formula	symmetry	system	method	remark	result
α-cristobalite SiO2(101) slab bearing 4.9 single silanols (≡Si-OH) per square nanometer of surface	-	band of the rock of CH3 bonded to C (the 3rd highest in wavenumber of 3 such; one mode per cell) at the reacting site after the step O-H* + Mo(NtBu)2(NMe2)2 → O-Mo(NtBu)2(NMe2)* + HNMe2, cell covering 1.6 square nanometres	r²SCAN+rVV10	such values missed their lab check in r2SCAN+rVV10; the product may have lower forms; less sure, as it couples to atoms that were held	ν̃_harm 569 cm^-1; vibrational wavenumber in the harmonic approximation with hydrogen exchanged for deuterium 505 cm^-1
hexagonal La2O3	No. 164	interstitial hydrogen atom (H_i), charge -1, D3d symmetry, local vibrational mode: the highest of 3, 2-fold degenerate	r²SCAN	-	ν_harm 989 cm^-1; harmonic wavenumber for a supercell of 70 lattice sites with single-k-point sampling 997 cm^-1; harmonic vibrational frequency of the deuterated defect (H → D) 723 cm^-1
NH2/NH-terminated amorphous Si3N4 (4.3 NH2/nm², 4.3 NH/nm²)	-	band of the Si-N stretch of NH bonded to two Si (mixed with the Si-N stretch of NH2 bonded to Si; one mode per cell) at the reacting site after the step N-H* + Hf(NMe2)4 → N-Hf(NMe2)3* + HNMe2, cell covering 1.2 square nanometres	r²SCAN+rVV10	such values missed their lab check in r2SCAN+rVV10; one small patch, and a learned potential made the glass; the product may have lower forms	ν̃_harm 886 cm^-1
Si(100)-(2×1) surface made up of H–Si–Si–NH2 dimers with all NH2 groups on one side of the row	-	band of the wag of NH2 bonded to Si (mixed with the bend of SiH bonded to three Si; the higher in wavenumber of 2 such; one mode per cell) at the reacting site after the step N-H* + SiMe3(NMe2) → N-SiMe3* + HNMe2, cell covering 1.2 square nanometres	r²SCAN+rVV10	the product may have lower forms	ν̃_harm 599 cm^-1
(-111) facet of monoclinic HfO2 hydroxylated to 2.3 terminal and 2.3 bridging OH sites per nm²	-	band of the C-H stretch of CH bonded to two C and Hf (10 modes per cell) at the reacting site after the step O-H* + HfCp2Cl2 → O-Hf(C5H5)2Cl* + HCl, cell covering 1.3 square nanometres	rev-vdW-DF2	such values missed their lab check in r2SCAN+rVV10; the product may have lower forms	intensity-weighted ⟨ν̃_harm⟩ 3124 cm^-1
InGaZnO4 (amorphous, surface OH: 6.9 nm⁻²)	-	band of the O-H stretch of OH bonded to Ga and Zn (one mode per cell) at the reacting site after the step O-H* + O-AlCl2* → (O)2AlCl* + HCl (earlier: AlCl3 monomer binds at O-H and loses Cl as HCl), cell covering 1.2 square nanometres	GGA-PBEsol	such values missed their lab check in r2SCAN+rVV10; one small patch, and a learned potential made the glass; other bonds also changed, which the equation doesn't show; the product may have lower forms	ν̃_harm 3694 cm^-1
bare buckled-dimer Ge(100)-p(2×2) surface	-	band of the skeletal bend at N bonded to two C and Ge (mixed with the skeletal bend at Ge bonded to three Ge and N; one mode per cell) at the reacting site after the step Hf(NEtMe)4 → Hf(NEtMe)3* + NEtMe*, cell covering 1.3 square nanometres	GGA-PBEsol	another conformer than in r2SCAN+rVV10; the product may have lower forms	ν̃_harm 352 cm^-1
bare Mo(110)	-	band of the Ga-C stretch of CH3 bonded to Ga (one mode per cell) at the reacting site after the step GaMe3 → GaMe2* + Me*, 1.1 nm² cell	r²SCAN+rVV10	such values missed their lab check in r2SCAN+rVV10; the product may have lower forms	ν̃_harm 549 cm^-1; vibrational wavenumber in the harmonic approximation with hydrogen exchanged for deuterium 505 cm^-1